{"compound": "W3SiO8", "space_group": "Immm", "method": "r2SCAN meta-GGA", "remark": "doubtful: the cell and its end members may not have kept one structure", "ΔH_mix relative to SiO2 (P42/mnm) and WO2 (P42/mnm) [meV atom⁻¹]": 65.16}